Computed values

Q: What does PBEsol give for monoclinic Ir2Bi5O12 (iridium bismuth oxide) (C2/m) (applied [001]–[010] shear of +2.25%)?
A: The calculated band gap is 0.0 eV.

Q: What does HSE06+D3(BJ) give for tetragonal NaCuBi2O2S2 (P-4m2)?
A: The calculated band gap is 1.7 eV.